Crystal; Space group; System; Method; n-type Seebeck coefficient S (CRTA, n = 10²¹ cm⁻³, T = 600 K) [μV K⁻¹]; p-type Seebeck coefficient S (CRTA, p = 10²¹ cm⁻³, T = 600 K) [μV K⁻¹]
Cs2TiI6; Fm-3m; temperature: 600, doping: 21; a constant relaxation time in r2SCAN with spin-orbit coupling; -163; 150